stack of HfO2 (monoclinic, (010) orientation) between TiN(001) electrodes with its oxygen content raised by 7.5 atoms/nm², Ti atom (bonded to 3 O at 1.92 to 2.19 Å and 3 N at 2.12 to 2.25 Å; bonded to the added O; 0.4 Å outside the electrode's outer plane) at O on N's site (0.3 Å into the electrode from the electrode's outer plane) in a stack; PBEsol ΔSCF on r²SCAN geometries (remark: atoms' shifts narrowly missed their lab check; one small model of the interface); Ti 2p binding energy shift with respect to the same atom without the defect 0.18 eV; Ti 2p binding-energy shift excluding final-state screening, vs. the same atom with no defect 0.31 eV; final-state contribution to the Ti 2p core-level shift relative to the same atom without the defect -0.13 eV
2H-WS2 in P63/mmc, Ti on W's site, 2H polytype, at the measured lattice, charge 0, atom: Ti with 6 S at 2.40 Å, part of the defect; r²SCAN ΔSCF (remark: such values missed their lab check, which had only other elements; less sure, as charge may have moved towards the hole); ΔEB(Ti 2p) relative to Ti_W (q = -2) 0.91 eV; final-state contribution to the Ti 2p core-level shift relative to Ti on the W site in charge state -2 -0.13 eV